{"compound": "the aqueous cleavage of the B-O bond of B(OH)F-OSi(OH)3 (a cluster model of borosilicate glass) by acid hydrolysis with H3O⁺", "system": "3 further explicit waters, etchant at 1 mol/L, associative path", "method": "r²SCAN-D4/SMD//B3LYP-D4", "remark": "this method missed its lab check; probably too high, as the hydronium must stay beside the bond", "ΔG(separated reactants → reactant complex) at 25 °C [kJ/mol]": 22.1, "Gibbs free energy of the first transition state (B-O bond formation) relative to the separated reactants at 25 °C [kJ/mol]": 40.4, "G(first intermediate, adduct) − G(separated reactants) at 25 °C [kJ/mol]": 23.8, "Gibbs energy ΔG at 25 °C of transition state 2 (2 hydrogen transfers) referenced to infinitely separated reactants [kJ/mol]": 40.2, "relative free energy at 25 °C of the adduct formed as the second intermediate, with the sum of the isolated reactants set to zero [kJ/mol]": 39.9, "G(TS3, B-O breaking) − ΣG(isolated reactants) at 25 °C [kJ/mol]": 53.0}
{"compound": "the aqueous cleavage of the Si-Si bond of SiH(SiH3)(OH)-SiH3 (a cluster model of silicon) by OH⁻", "system": "3 further explicit waters, etchant at 1 mol/L, associative path", "method": "ωB97M-V/C-PCM//B3LYP-D4", "remark": "this method missed its lab check", "ΔG(separated reactants → reactant complex) at 25 °C [kJ/mol]": -18.4, "Gibbs free energy of the first transition state (Si-O bond formation) relative to the separated reactants at 25 °C [kJ/mol]": 31.3, "G(first intermediate, adduct) − G(separated reactants) at 25 °C [kJ/mol]": 7.7, "ΔG‡ of TS2 (Si–Si scission, 25 °C) measured from the separated reactants [kJ/mol]": 7.0, "ΔG of the second intermediate vs. separated reactants (bond broken, new group bound to the center, 25 °C) [kJ/mol]": -15.5, "TS3 free energy referenced to the free reactants (H transfer, 25 °C) [kJ/mol]": -8.8}
{"compound": "bond-breaking attack by two HF on the Si–C bond of the low-k SiOCH model cluster Si(OH)3–CH3 in water", "system": "associative mechanism, 3 additional explicit waters, preformed etchant complex at 1 mol/L", "method": "PBE0-D3(BJ)/SMD//B3LYP-D4", "remark": "this method missed its lab check", "ΔG(separated reactants → reactant complex) at 25 °C [kJ/mol]": 16.9, "Gibbs free energy of the first transition state (Si-F bond formation) relative to the separated reactants at 25 °C [kJ/mol]": 69.5, "Gibbs energy of the addition intermediate at 25 °C measured from the isolated reactants [kJ/mol]": 62.9, "relative Gibbs energy of TS2 at 25 °C (Si-C cleavage and 2 H transfers, separated reactants = 0) [kJ/mol]": 164.4, "ΔG of the product complex vs. separated reactants (25 °C) [kJ/mol]": -81.8}
{"compound": "aqueous reaction SiF3-NHSiH3 + F⁻ + NH4⁺ (Si–N cleavage, silicon nitride cluster model)", "system": "associative mechanism, 3 additional explicit waters, preformed etchant complex at 1 mol/L", "method": "r²SCAN-D4/SMD//B3LYP-D4", "remark": "this method missed its lab check", "ΔG(separated reactants → reactant complex) at 25 °C [kJ/mol]": 13.5, "Gibbs free energy of the first transition state (Si-F bond formation) relative to the separated reactants at 25 °C [kJ/mol]": 14.5, "G(first intermediate, adduct) − G(separated reactants) at 25 °C [kJ/mol]": -34.3, "relative free energy at 25 °C of the adduct formed as the second intermediate, with the sum of the isolated reactants set to zero [kJ/mol]": 0.3, "TS3 free energy referenced to the free reactants (H transfer, 25 °C) [kJ/mol]": -6.4, "ΔG(INT3, adduct) vs. separated reactants at 25 °C [kJ/mol]": -31.5}
{"compound": "aqueous-phase reaction of HF2⁻ with GeH2(GeH3)-GeH3 (Ge cluster model) that breaks the Ge-Ge bond", "system": "direct reaction in 1 M etchant without forming an adduct, 3 extra explicit solvent waters", "method": "ωB97M-V/SMD//B3LYP-D4", "remark": "this method missed its lab check", "ΔG(separated reactants → reactant complex) at 25 °C [kJ/mol]": 28.8, "Gibbs energy of the transition state relative to the separated reactants (Ge-F forms, Ge-Ge breaks and H transfer, 25 °C) [kJ/mol]": 145.8, "ΔG of the product complex vs. separated reactants (25 °C) [kJ/mol]": 33.3}
{"compound": "aqueous-phase reaction in which HO2⁻ oxidizes the Ge-Ge bond of the germanium model cluster GeH2(GeH3)-GeH3", "system": "microsolvated by 3 additional waters, 1 mol/L etchant, concerted oxidation", "method": "ωB97M-V/SMD//B3LYP-D4", "remark": "this method missed its lab check", "ΔG(separated reactants → reactant complex) at 25 °C [kJ/mol]": 17.2, "ΔG of the product complex vs. separated reactants (25 °C) [kJ/mol]": -317.8}
{"compound": "the aqueous cleavage of the Si-N bond of Si(OSiH3)(NH2)2-NHSiH3 (a cluster model of silicon oxynitride) by water", "system": "3 further explicit waters, in pure water, associative path", "method": "PBE0-D3(BJ)/SMD//B3LYP-D4", "remark": "this method missed its lab check", "ΔG(separated reactants → reactant complex) at 25 °C [kJ/mol]": 7.7, "Gibbs free energy of the first transition state (Si-O bond formation) relative to the separated reactants at 25 °C [kJ/mol]": 74.7, "G(first intermediate, adduct) − G(separated reactants) at 25 °C [kJ/mol]": -12.4, "relative free energy at 25 °C of the adduct formed as the second intermediate, with the sum of the isolated reactants set to zero [kJ/mol]": 31.9, "ΔG(INT3, adduct) vs. separated reactants at 25 °C [kJ/mol]": 8.3, "ΔG(TS4) vs. separated reactants (Si–N cleavage, 25 °C) [kJ/mol]": 16.1}
{"compound": "Ti–N bond breaking by HF2⁻(aq) in the Ti(OH)3-NHTi(OH)3 cluster model of an oxidized Ti nitride surface", "system": "with 3 extra explicit water molecules and 1 M etchant, route where the new group first attaches to the metal", "method": "ωB97M-V/SMD//B3LYP-D4", "remark": "this method missed its lab check; includes the metal's uptake of water; the metal may hold too few waters; forms with a further bridge, which can be much lower, were left out", "ΔG(separated reactants → reactant complex) at 25 °C [kJ/mol]": -1.3, "Gibbs free energy of the first transition state (Ti-F bond formation) relative to the separated reactants at 25 °C [kJ/mol]": 9.7, "Gibbs free energy at 25 °C of intermediate Int1 (after the metal binds a new ligand other than water, before bond cleavage) referenced to the infinitely separated reactants [kJ/mol]": -42.6, "Gibbs energy at 25 °C of the second transition state, where the titanium–fluorine bond forms, referenced to infinitely separated reactants [kJ/mol]": -31.6, "G_rel of intermediate 2 after coordination of a new non-water ligand to the metal and before bond cleavage (25 °C, reference: separated reactants) [kJ/mol]": -84.7, "G(TS3, Ti-N breaking) − ΣG(isolated reactants) at 25 °C [kJ/mol]": -46.3}
{"compound": "aqueous cleavage of the Si-O bond of Si-OH at a corner of the cube Si8O12, whose other corners bear H (a cluster model of SiO2) by HF with H3O⁺", "system": "associative mechanism, 3 additional explicit waters, preformed etchant complex at 1 mol/L", "method": "ωB97M-V/C-PCM//B3LYP-D4", "remark": "this method missed its lab check", "ΔG(separated reactants → reactant complex) at 25 °C [kJ/mol]": 30.7, "ΔG‡(TS1) relative to separated reactants (Si–F formation + 2 H transfers, 25 °C) [kJ/mol]": 83.8, "G(first intermediate, adduct) − G(separated reactants) at 25 °C [kJ/mol]": 62.5, "relative free energy at 25 °C of the adduct formed as the second intermediate, with the sum of the isolated reactants set to zero [kJ/mol]": 32.8, "G(TS3, Si-O breaking) − ΣG(isolated reactants) at 25 °C [kJ/mol]": 60.4, "ΔG of the product complex vs. separated reactants (25 °C) [kJ/mol]": 9.2}
{"compound": "Ga-N bond breaking by HCl(aq) in GaN modeled as a Ga(OH)2(H2O)-NHGa(OH)2(H2O) cluster", "system": "route starting with metal binding of the new group, in 1 M pre-associated etchant with 3 extra explicit solvent waters", "method": "ωB97M-V/C-PCM//B3LYP-D4", "remark": "this method missed its lab check; includes the metal's uptake of water; the metal may hold too few waters; forms with a further bridge, which can be much lower, were left out", "ΔG(separated reactants → reactant complex) at 25 °C [kJ/mol]": -18.6, "G_rel of the intermediate after coordination of a new non-water ligand to the metal and before bond cleavage (25 °C, reference: separated reactants) [kJ/mol]": -53.8, "Gibbs free energy of TS2 (Ga–N bond cleavage) relative to the separated reactants at 25 °C [kJ/mol]": -16.5, "ΔG of the product complex vs. separated reactants (25 °C) [kJ/mol]": -71.9}
{"compound": "aqueous Si etch reaction in which water assisted by the F⁻ ion splits the Si-Si bond of the model cluster Si(SiH3)2(OH)-SiH3", "system": "direct reaction in 1 M etchant without forming an adduct, 3 extra explicit solvent waters", "method": "PBE0-D3(BJ)/SMD//B3LYP-D4", "remark": "this method missed its lab check", "ΔG(separated reactants → reactant complex) at 25 °C [kJ/mol]": 13.1, "G_rel of TS1 (Si-O formation, Si-Si scission, H transfer, T = 25 °C, isolated reactants as zero) [kJ/mol]": 87.5, "G(intermediate) − G(separated reactants) at 25 °C (bond broken, new group on the center) [kJ/mol]": 67.8, "G_rel of the 2nd TS (H transfer, 25 °C, reference: reactants at infinite separation) [kJ/mol]": 68.6, "ΔG of the product complex vs. separated reactants (25 °C) [kJ/mol]": -48.9}
{"compound": "the aqueous cleavage of the Si-Si bond of Si(SiH3)F2-SiH3 (a cluster model of silicon) by OH⁻", "system": "3 further explicit waters, etchant at 1 mol/L, associative path", "method": "LC-ωPBE-D3(BJ)/SMD//B3LYP-D4", "remark": "this method missed its lab check", "ΔG(separated reactants → reactant complex) at 25 °C [kJ/mol]": 34.1, "ΔG‡(TS1) relative to separated reactants (Si–O formation + 2 H transfers, 25 °C) [kJ/mol]": 35.5, "G(first intermediate, adduct) − G(separated reactants) at 25 °C [kJ/mol]": -51.9, "ΔG‡ of TS2 (Si–Si scission, 25 °C) measured from the separated reactants [kJ/mol]": 7.9, "ΔG of the second intermediate vs. separated reactants (bond broken, new group bound to the center, 25 °C) [kJ/mol]": -1.8, "free energy at 25 °C of the third activated complex (2 hydrogen transfers) with the separated reactants taken as zero [kJ/mol]": 0.9}